formula	case	method	remark	standard Gibbs energy change at 25 °C [kJ/mol]
aqueous conversion of [Bi(C6H5O2)(H2O)7]²⁺ (dodecahedral, singlet, ligand bound by 1 phenolic O, protonated at phenolic O) to [Bi(C6H5O2)(H2O)6]²⁺ (pentagonal bipyramidal, singlet, ligand bound by 1 phenolic O, protonated at phenolic O)	balanced by liquid water; ligand, in any protonation state: catecholate	ωB97M-V/SMD//B3LYP-D4 with 12 explicit outer waters and a learned potential's vibrations	not checked against measurements; unsure by about 10 kJ/mol	29.0